[hybrid DFT (HSE06)] Ag2 S1 Te1 Tl2 [Pmc21]: computed energy gap = 1.2 eV